Computed values

r2SCAN+rVV10 predicts that Zn2PaBr8 [C2/m, No. 12] has a magnitude of the Pa spin magnetic moment with spin-orbit coupling of 0.88 μ_B and a net μ_spin (SOC) of 0.94 μB per formula unit.

r2SCAN+U gives RbFeAs2O7 [P-1, No. 2] a total magnetic moment per atom of 0.00 μB/atom.